Calculated properties

We ran RPBE//r2SCAN+rVV10 on the reaction Zr* + 4 F* + HCOOH(g) → Zr vacancy + ZrF3(HCOO)(g) + HF(g) at a top Zr atom (originally bonded to 6 F) on β-ZrF4(-111) (1.80 nm² cell) (remark: r2SCAN+rVV10 missed its lab check on which materials etch) and found that its overall reaction energy, normalised to the number of atoms removed is 0.96 eV.
We ran RPBE//r2SCAN+rVV10 on the reaction Mn* + 2 Cl* + 2 Hacac(g) → Mn vacancy + Mn(acac)2(g) + 2 HCl(g) at a top Mn atom (originally bonded to 5 Cl) on (10$\bar{1}$4) facet of MnCl$_2$ (1.58 nm² cell) (remark: r2SCAN+rVV10 missed its lab check on which materials etch) and found that its overall reaction energy, normalised to the number of atoms removed is 1.29 eV.